Within r2SCAN on r2SCAN+rVV10 geometries, a surface Al atom (bonded to 3 O, and to I of the adsorbate; 0.4 Å above the adsorbate-free surface's top heavy atom; one of 3 alike) beside reacted TiI4 (split into I3Ti (on Al and O) and I (on Al)) on clean α-Al2O3(0001) (coverage 0.73 per nm²) (remark: other products may be lower) is found to have a ground-state Bader charge of Al of 2.44 e and a Bader charge on Al in the core-hole state, including the charge of the hole of 2.69 e.